First-principles data

pseudomorphic Al0.25Ga0.75N on GaN(0001), N atom (bonded to 4 Ga at 1.94 to 1.96 Å; 3.2 Å from the defect's centre; 4.2 Å into the GaN from the interface at the Ga face (0001) of GaN) at an N vacancy (charge 0; spin moment 1 μB; 4.2 Å into the GaN from the interface at the Ga face (0001) of GaN) in a stack / HSE06 ΔSCF (remark: atoms' shifts narrowly missed their lab check; one small model of the interface; the alloy is an ordered stand-in; the mean of any spin-split line) / defect-induced shift in the N 1s binding energy of the same atom: -0.14 eV
alpha-gallium nitride, interstitial Ag atom (Ag_i), charge +1, atom: N with 3 Ga at 1.87 to 1.95 Å and 1 Ag at 2.06 Å, 2.1 Å from the defect / r2SCAN ΔSCF (remark: such values missed their lab check) / N 1s core-level binding energy shift from the defect-free crystal: -0.49 eV / N 1s initial-state CLS vs. defect-free bulk: -0.32 eV / final-state contribution to the N 1s core-level shift relative to the perfect crystal: -0.17 eV
amorphous InGaZnO4 with 6.9 OH groups/nm², N atom (in C6H16HfN2; bonded to 2 C and Hf) of the adsorbed product of the step O-H* + O-Hf(NEtMe)3* → (O)2Hf(NEtMe)2* + HNEtMe (earlier: Hf(NEtMe)4 binds at O-H and loses NEtMe as HNEtMe), adsorbate coverage of 0.86 per nm² / PBEsol ΔSCF on r2SCAN+rVV10 geometries (remark: not checked against measurements; one small patch, and a learned potential made the glass; the surface is metastable, as it has a lower form; the product may have lower forms) / XPS chemical shift of N 1s referenced to N bonded to 2 C and one Hf in TEMAHf vapor: 0.03 eV
Si0.5Ge0.5(100) with all dimers as OH–Si–Ge–H, alternating in orientation along the row, N atom (in C11H24N3Zr; bonded to 2 C and Zr; one of 2 alike) of reacted ZrCp(NMe2)3 (turned into C11H24N3Zr (with H from the slab, on O)), adsorbate coverage of 0.82 per nm² / r2SCAN ΔSCF on r2SCAN+rVV10 geometries (remark: not checked against measurements; one random arrangement of the alloy; other products may be lower) / N 1s core-level shift (CLS) vs. gas-phase CpZr(NMe2)3 N bonded to 2 C and Zr, mean of 3 alike atoms: -1.05 eV / initial-state part of the N 1s shift (relative to N bonded to 2 C and Zr in gaseous ZrCp(NMe2)3, a mean over 3 such atoms): 0.19 eV / final-state (screening) part of the N 1s shift (relative to N bonded to 2 C and Zr in gaseous ZrCp(NMe2)3, a mean over 3 such atoms): -1.24 eV
(-111)-oriented monoclinic ZrO2 after surface hydroxylation (4.5 × 10¹⁴ OH/cm² in bridging sites), N atom (in C4H13N2Si; bonded to 2 C and Si, and to Zr of the surface) of the adsorbed product of the step O-H* + SiH(NMe2)3 → O-SiH(NMe2)2* + HNMe2, adsorbate coverage of 0.75 per nm² / PBEsol ΔSCF on r2SCAN+rVV10 geometries (remark: not checked against measurements; the product may have lower forms) / ΔE_B(N 1s) relative to gas-phase 3DMAS (N bound to 2 C and Si): -0.02 eV
clean m-HfO2(-111), N atom (bonded to H, C and Si, and to Hf of the surface; donating an H bond to O; one of 2 alike) of intact adsorbed SiH2(NHtBu)2, adsorbate coverage of 0.76 per nm² / r2SCAN ΔSCF on r2SCAN+rVV10 geometries (remark: not checked against measurements; at best metastable, as a reacted form is lower) / core-level N 1s binding-energy shift (relative to N bonded to H, C and Si in gaseous SiH2(NHtBu)2): -0.17 eV / initial-state part of the N 1s shift (relative to N bonded to H, C and Si in gaseous SiH2(NHtBu)2): 1.28 eV / final-state (screening) part of the N 1s shift (relative to N bonded to H, C and Si in gaseous SiH2(NHtBu)2): -1.45 eV
bare (0001) β-Si3N4, N atom (bonded to 2 C and Hf) of intact adsorbed HfCp(NMe2)3, adsorbate coverage of 0.67 per nm² / HSE06 ΔSCF on r2SCAN+rVV10 geometries (remark: not checked against measurements; the surface is metastable, as it has a lower form; partly dissociated, with a bond stretched by over 18%; at best metastable, as a reacted form is lower) / N 1s binding-energy shift relative to gas-phase HfCp(NMe2)3 (N bonded to 2 C and Hf), averaged over 3 atoms of this kind: 0.38 eV
adsorbate-free Cu(111), N atom (bonded to 2 C and Ge; N-C 1.44 to 1.45 Å, N-Ge 1.82 Å; one of 2 alike) of intact adsorbed Ge(NMe2)4, adsorbate coverage of 1.14 per nm² / r2SCAN ΔSCF on r2SCAN+rVV10 geometries (remark: not checked against measurements; the hole is probably overscreened in this small cell) / core-level N 1s binding-energy shift (relative to N bonded to 2 C and Ge in gaseous Ge(NMe2)4, after adding the adsorbate-free surface's work function): 0.63 eV / final-state (screening) part of the N 1s shift (relative to N bonded to 2 C and Ge in gaseous Ge(NMe2)4, after adding the adsorbate-free surface's work function): -1.42 eV
clean AlN(10-10), N atom (in C5H16NSi2; bonded to H and 2 Si, and to Al of the surface) of reacted SiMe3(NHSiMe3) (split into C5H16NSi2 (on Al and N) and CH3 (on Al)), adsorbate coverage of 0.59 per nm² / PBEsol ΔSCF on r2SCAN+rVV10 geometries (remark: not checked against measurements; other products may be lower) / N 1s core-level binding energy shift relative to N bonded to H and 2 Si in SiMe3(NHSiMe3) vapor: 0.82 eV
α-Al2O3(0001) chlorinated to 5.1 terminal Cl and 5.1 bridging OH per nm², N atom (in C4H13N2Si; bonded to 2 C and Si) of the adsorbed product of the step O-H* + SiH(NMe2)3 → O-SiH(NMe2)2* + HNMe2, adsorbate coverage of 0.73 per nm² / HSE06 ΔSCF on r2SCAN+rVV10 geometries (remark: not checked against measurements; the product may have lower forms) / ΔE_B(N 1s) relative to gas-phase 3DMAS (N bound to 2 C and Si): 1.60 eV
Si2N2O-covered Si(001), N atom (bonded to 1 H at 1.02 Å and 2 Si at 1.75 Å; 4.6 Å from the defect's centre; 4.6 Å into the amorphous Si2N2O from the other interface) at an O vacancy (charge 0; 2.8 Å into the amorphous Si2N2O from the interface) in a stack / PBEsol ΔSCF on HSE06 geometries (remark: atoms' shifts narrowly missed their lab check; one small model of the interface) / N 1s chemical shift from the average binding energy in the bulk-like region of the amorphous Si2N2O in the absence of the defect: 0.53 eV / N 1s core-level shift in the initial-state approximation, relative to the average for atoms inside the amorphous Si2N2O in the absence of the defect: 0.28 eV / core-hole screening part of the nitrogen 1s XPS peak shift from the mean position inside the defect-free amorphous Si2N2O layer: 0.25 eV
zinc blende gallium arsenide (F-43m), Te–N complex (TeAs–NAs), charge +1, atom: N with 4 Ga at 2.03 to 2.08 Å, part of the defect / r2SCAN ΔSCF (remark: such values missed their lab check; one k-point can split like atoms by about 0.3 eV) / N 1s XPS chemical shift vs. N on the As site (q = 0): 0.28 eV / N 1s BE shift due to initial-state effects, relative to the N-on-As defect at q = 0: 0.28 eV / final-state contribution to the N 1s core-level shift relative to N on the As site in charge state 0: 0.00 eV